Computed values

- melt-quenched amorphous CuZrSi (atomic ratio Cu:Zr:Si = 70:18:12): r2SCAN (remark: a learned potential made the glass; the density missed its lab check) Young's modulus (Y) 97.036 GPa, mean coordination by solid-angle shells 11.963, mean bond length by solid-angle shells 2.671 Å
- melt-quenched amorphous FeWB (atomic ratio Fe:W:B = 70:6:24): r2SCAN (remark: a learned potential made the glass; the density missed its lab check) Young's modulus (Y) 187.498 GPa, mean coordination by solid-angle shells 12.090, mean bond length by solid-angle shells 2.467 Å
- melt-quenched amorphous ZrMo (atomic ratio Zr:Mo = 77:23): r2SCAN (remark: a learned potential made the glass) Young's modulus (Y) 55.361 GPa
- melt-quenched amorphous FeWB (atomic ratio Fe:W:B = 67:13:20): r2SCAN (remark: a learned potential made the glass) Young's modulus (Y) 168.129 GPa
- amorphous Zr60Al23Ni17: r2SCAN (remark: a learned potential made the glass; the density missed its lab check) Young's modulus (Y) 82.490 GPa, mean coordination by solid-angle shells 12.123, mean bond length by solid-angle shells 3.006 Å
- Heusler Rh$_{2}$MnSi: r2SCAN Young's modulus (Y) 211 GPa, universal elastic anisotropy (A$_{U}$) 0.63
- melt-quenched amorphous WTaCu (atomic ratio W:Ta:Cu = 64:24:12): r2SCAN (remark: a learned potential made the glass) Young's modulus (Y) 156.084 GPa
- amorphous Fe67B27Ta6: r2SCAN (remark: a learned potential made the glass; the density missed its lab check) Young's modulus (Y) 159.604 GPa, mean coordination by solid-angle shells 12.070, mean bond length by solid-angle shells 2.459 Å